{"formula": "InY3Ge2", "sg": "Pnma", "xc": "r²SCAN", "4s-projected electron count per Ge site in the occupied bands": 1.3, "Ge 4s-band center vs. E_F (occupied states) [eV]": -8.65, "4p-projected electron count per Ge site in the occupied bands": 3.1, "Ge 4p-band center vs. E_F (occupied states) [eV]": -2.49}
{"formula": "HfEuO3Cl", "sg": "C2/m", "xc": "r²SCAN", "5d-projected electron count per Eu site in the occupied bands": 1.2, "europium 5d band centre (filled states only, valence band top at zero) [eV]": -2.42, "4f-projected electron count per Eu site in the occupied bands": 6.2, "europium 4f band centre (filled states only, valence band top at zero) [eV]": -0.92, "5d-projected electron count per Hf site in the occupied bands": 1.7, "hafnium 5d band centre (filled states only, valence band top at zero) [eV]": -3.14}
{"formula": "Zn2Ba2Sb3", "sg": "C2/m", "xc": "r2SCAN+rVV10", "5p-projected electron count per Ba site in the occupied bands": 6.0, "Ba 5p-band center vs. E_F (occupied states) [eV]": -13.98, "3d-projected electron count per Zn site in the occupied bands": 10, "Zn 3d-band center vs. E_F (occupied states) [eV]": -7.62, "5s-projected electron count per Sb site in the occupied bands": 1.8, "Sb 5s-band center vs. E_F (occupied states) [eV]": -9.36}
{"formula": "inverse spinel SnZn2O4", "sg": "Imma", "xc": "r²SCAN", "3d-projected electron count per Zn site in the occupied bands": 9.9, "zinc 3d band centre (filled states only, valence band top at zero) [eV]": -4.55, "5s-projected electron count per Sn site in the occupied bands": 0.6, "tin 5s band centre (filled states only, valence band top at zero) [eV]": -6.88, "5p-projected electron count per Sn site in the occupied bands": 0.9, "tin 5p band centre (filled states only, valence band top at zero) [eV]": -4.53}
{"formula": "LaMn6GaGe5", "sg": "Amm2", "xc": "r²SCAN", "4p-projected electron count per Ge site in the occupied bands": 3.0, "Ge 4p-band center vs. E_F (occupied states) [eV]": -3.23}
{"formula": "C2H5Cl3O", "sg": "Pca21", "xc": "r2SCAN+rVV10", "2p-projected electron count per C site in the occupied bands": 2.6, "carbon 2p band centre (filled states only, valence band top at zero) [eV]": -4.87, "1s-projected electron count per H site in the occupied bands": 0.7, "hydrogen 1s band centre (filled states only, valence band top at zero) [eV]": -5.42, "2p-projected electron count per O site in the occupied bands": 4.9, "oxygen 2p band centre (filled states only, valence band top at zero) [eV]": -3.02}
{"formula": "BiInAu2", "sg": "Pmmn", "xc": "r²SCAN", "5d-projected electron count per Au site in the occupied bands": 9.6, "Au 5d-band center vs. E_F (occupied states) [eV]": -4.91, "5s-projected electron count per In site in the occupied bands": 1.4, "In 5s-band center vs. E_F (occupied states) [eV]": -5.41, "5p-projected electron count per In site in the occupied bands": 2.0, "In 5p-band center vs. E_F (occupied states) [eV]": -3.56}
{"formula": "LiPrGe", "sg": "P-62m", "xc": "r²SCAN", "5d-projected electron count per Pr site in the occupied bands": 2.1, "Pr 5d-band center vs. E_F (occupied states) [eV]": -1.70, "4s-projected electron count per Ge site in the occupied bands": 1.4, "Ge 4s-band center vs. E_F (occupied states) [eV]": -7.67, "4p-projected electron count per Ge site in the occupied bands": 3.4, "Ge 4p-band center vs. E_F (occupied states) [eV]": -1.41}
{"formula": "CaB2O8H8", "sg": "P-1", "xc": "r2SCAN+rVV10", "1s-projected electron count per H site in the occupied bands": 0.4, "hydrogen 1s band centre (filled states only, valence band top at zero) [eV]": -6.57, "2p-projected electron count per B site in the occupied bands": 1.1, "boron 2p band centre (filled states only, valence band top at zero) [eV]": -5.87, "2p-projected electron count per O site in the occupied bands": 5.0, "oxygen 2p band centre (filled states only, valence band top at zero) [eV]": -3.49}
{"formula": "Ru2YbSi2", "sg": "I4/mmm", "xc": "r²SCAN", "5d-projected electron count per Yb site in the occupied bands": 1.8, "Yb 5d-band center vs. E_F (occupied states) [eV]": -3.93, "4f-projected electron count per Yb site in the occupied bands": 13.6, "Yb 4f-band center vs. E_F (occupied states) [eV]": -0.72, "4d-projected electron count per Ru site in the occupied bands": 7.5, "Ru 4d-band center vs. E_F (occupied states) [eV]": -2.45}
{"formula": "TaMnAl2", "sg": "P4mm", "xc": "r²SCAN", "5d-projected electron count per Ta site in the occupied bands": 4.1, "Ta 5d-band center vs. E_F (occupied states) [eV]": -2.39, "3d-projected electron count per Mn site in the occupied bands": 6.0, "Mn 3d-band center vs. E_F (occupied states) [eV]": -1.55, "3p-projected electron count per Al site in the occupied bands": 2.2, "Al 3p-band center vs. E_F (occupied states) [eV]": -3.80}
{"formula": "Sn2CuPd6", "sg": "P42/mnm", "xc": "r²SCAN", "5p-projected electron count per Sn site in the occupied bands": 2.6, "Sn 5p-band center vs. E_F (occupied states) [eV]": -4.12}